ZrCoP [Pnma] / DFT-r2SCAN / vF (rms): 2.21 10⁵ m/s